DFT results

With RPBE ΔSCF on r2SCAN+rVV10 geometries, we obtain for a surface Mo atom (bonded to O and 9 Mo, and to N and F of the adsorbate; 1.0 Å below the adsorbate-free surface's top heavy atom) beside reacted NF3 (split into N (on Mo) and 3 × F (on Mo)) on p(2×1)-O/Mo(110) (0.5 ML, threefold hollow) (at a coverage of 0.89/nm²) (remark: its lab check passed, but had no case like this; other products may be lower) a core-level Mo 3d5/2 binding energy (from the Fermi level, calibrated to one measured line) of 228.39 eV and a core-level Mo 3d5/2 binding-energy shift (relative to the substrate's own line) of 0.49 eV.

Calculations on asymmetric CSL boundary of fcc Cu with an H interstitial, Σ75, 52.2°, (3 -4 0)/(2 -11 10) (MLFF-screened site, rank 78 out of 151 counting from the most stable, areal solute concentration 1.04 atoms/nm²) with PBEsol (remark: not checked against measurements) yield a segregation energy from its most stable site in bulk Cu (negative if bound) of 0.05 eV.

With r2SCAN + harmonic transition-state theory, we obtain for oxygen vacancy near the a-HfO2/a-InGaZn4O7 interface (2.0 Å into the amorphous InGaZn4O7 from interface 2, total charge +2, reaction: H in the O vacancy + H on a nearby anion → the vacancy + H2) (remark: one path at one site in one model; the H2 is bound to the site; only H's modes are counted; no tunnelling; not checked against measurements) a kinetic isotope effect on the forward rate, hydrogen over deuterium (at 125 °C) of 3.0, a kinetic isotope effect on the forward rate, hydrogen over deuterium (at 400 °C) of 2.0, a kinetic isotope effect on the reverse rate, hydrogen over deuterium (at 125 °C) of 1.9 and a kinetic isotope effect on the reverse rate, hydrogen over deuterium (at 400 °C) of 1.7.

With scalar-relativistic MP2, we obtain for a neutral Lu atom interacting with a neutral Au atom in vacuum (unrestricted formalism, lowest electronic state obtained) (remark: unlike r2SCAN's) a net number of unpaired spins (0.45 Å apart) of 0.00.

Calculations on an isolated pair of neutral Ta and Ir atoms (lowest electronic state found) with scalar-relativistic r2SCAN yield a highest occupied orbital energy (1 Å apart) of -4.44 eV, a highest occupied orbital energy (1.1 Å apart) of -4.27 eV, a highest occupied orbital energy (1.2 Å apart) of -4.23 eV, a highest occupied orbital energy (1.3 Å apart) of -3.97 eV, a highest occupied orbital energy (1.4 Å apart) of -3.85 eV and a highest occupied orbital energy (1.5 Å apart) of -3.91 eV.

With HSE06//r2SCAN+rVV10, we obtain for hydroxylated α-Al2O3(0001) (15.3 μ-OH nm⁻²) after adsorbing 5.8 HCl nm⁻² (1.37 nm² supercell) a highest occupied level of the slab's upper half (relative to vacuum) of -9.13 eV and a lowest unoccupied level of the slab's upper half (relative to vacuum) of -1.91 eV.

Calculations on one He atom in glassy ZrO2 with r2SCAN+rVV10 (remark: not checked against measurements; a learned potential made the glass) yield a barrier to permeation (highest point of the easiest path through the glass, relative to the free gas, median over 5 cells) of 1.93 eV, a barrier to permeation with zero-point energy (highest point of the easiest path through the glass, relative to the free gas, median over 5 cells) of 2.00 eV, a barrier to diffusion (highest point of the easiest path through the glass, relative to the lowest site, median over 5 cells) of 1.74 eV and a barrier to diffusion with zero-point energy (highest point of the easiest path through the glass, relative to the lowest site, median over 5 cells) of 1.74 eV.

Calculations on the reaction SiFI3* → SiI3* + F* on Si-terminated NbSi2(10-12) with RPBE//rev-vdW-DF2 (remark: the path may rise further; only an estimate, as no saddle converged; the reactant is unbound in this method, so this means little) yield an activation barrier from the adsorbed reactant of 0.39 eV.

With scalar-relativistic ωB97M-V, we obtain for an isolated pair of neutral Ag and Ir atoms (lowest electronic state found, head-on collision, by centre-of-mass energy) (remark: not checked against measurements; lacks spin-orbit coupling, which matters here) a distance of closest approach (at 1 eV) of 2.028 Å, a distance of closest approach (at 3 eV) of 1.923 Å, a distance of closest approach (at 10 eV) of 1.727 Å, a distance of closest approach (at 30 eV) of 1.491 Å and a distance of closest approach (at 100 eV) of 1.218 Å.

With ωB97M-V/SMD//B3LYP-D4, we obtain for the Si–Si bond-breaking reaction of F⁻ with Si(GeH3)(SiH3)(OH)-SiH3, a cluster model for SiGe, in water (3 additional explicit water molecules, 1 M etchant, associative mechanism) (remark: this method missed its lab check) a Gibbs energy of the reactant complex relative to the separated reactants (25 °C) of 18.7 kJ/mol, a Gibbs energy of the first transition state relative to the separated reactants (Si-F forms, 25 °C) of 46.1 kJ/mol, a Gibbs energy of the first intermediate relative to the separated reactants (adduct, 25 °C) of 23.8 kJ/mol, a Gibbs energy of the second transition state relative to the separated reactants (Si-Si breaks, 25 °C) of 64.5 kJ/mol, a Gibbs energy of the second intermediate relative to the separated reactants (with the bond broken and a new group on the center, 25 °C) of 53.8 kJ/mol and a Gibbs energy of the product complex relative to the separated reactants (25 °C) of -59.4 kJ/mol.

With LAK on r2SCAN geometries, we obtain for InAs (F-43m) at 6.25% B occupancy of the In site (1.1×10²¹ B atoms per cm³) (periodically arranged neutral impurities, cell dimensions from r2SCAN+rVV10 for the undoped crystal, no spin-orbit interaction) (remark: not checked against measurements) a band velocity relative to the undoped band's (corrected for the array's band folding, conduction band, at the level that one electron per dopant would reach) of 0.92, a spectral weight kept by the unfolded band (conduction band, at the level that one electron per dopant would reach) of 77 %, a share of the band on B (conduction band, at the level that one electron per dopant would reach) of 5.3 % and a share of the band on the replaced atom before doping (conduction band, at the level that one electron per dopant would reach) of 3.3 %.

Calculations on an O atom (bonded to O, and to Rh of the surface) of intact adsorbed O2 on pristine rhodium (111) substrate (at a coverage of 1.01/nm²) with PBEsol ΔSCF on r2SCAN+rVV10 geometries yield a core-level O 1s binding energy (from the Fermi level, calibrated to one measured line) of 530.70 eV.

With optB88-vdW//rev-vdW-DF2, we obtain for CH3N(C)CH2CH2N(C)CH2 on Al/Co-terminated CoAl(110) (remark: the same calculation in rev-vdW-DF2 missed its lab check) a formation energy (against CH4(g), NH3(g) and H2(g)) of 6.21 eV.

Calculations on the Ge(OH)3-NH2 + HF/H3O⁺ reaction (aq, Ge–N cleavage, cluster model of oxidized Ge nitride surface) (with 3 extra water molecules treated explicitly, 1 mol L⁻¹ preassembled etchant, via an associative pathway) with ωB97M-V/C-PCM//B3LYP-D4 (remark: this method missed its lab check; in ωB97M-V/SMD it lies below a neighboring minimum, so is no barrier from that side) yield a Gibbs energy of the first transition state relative to the separated reactants (Ge-F forms and H transfer, 25 °C) of -21.6 kJ/mol.

With HSE06 on r2SCAN geometries, we obtain for a Zn atom (bonded to 5 O; to 4 O without the defect; 3.55 Å from the defect) at an O vacancy (charge 0; the missing O was bonded to 4 Zn; nearest metals Zn at 1.7 Å, Zn at 1.9 Å, Zn at 2.1 Å, Zn at 2.8 Å and Zn at 2.9 Å) in amorphous oxide of In and Zn in the atomic ratio 1:5 (remark: such values missed their lab check; a learned potential made the glass; it may ionize in a larger cell) a quadrupole coupling C_Q of ⁶⁷Zn of 17.5 MHz.

Calculations on the reaction CH3(g) + H* → CH4(g) (abstraction by a radical) at a surface C atom at a step's edge on H-passivated 4H-SiC(0001) surface with bilayer steps (2.62 nm² supercell) with transition-state theory on ωB97M-V//r2SCAN+rVV10 with a CCSD(T) cluster correction (remark: r2SCAN+rVV10 missed its lab check on barriers) yield a log10 of the rate of crossing the barrier in s⁻¹ (from the gas at 1 Torr, per free site, 1100 °C) of 2.1, a log10 of the rate of crossing the barrier in s⁻¹ (from the gas at 1 Torr, per free site, 1350 °C) of 2.5 and a log10 of the rate of crossing the barrier in s⁻¹ (from the gas at 1 Torr, per free site, 1600 °C) of 2.8.